DFT results

We ran r2SCAN+rVV10 with HSE06 band edges on Fe (110)/BaO-ended BaZrO₃ (001) (cubic perovskite structure) and found that its n-type Schottky barrier is 0.984 eV.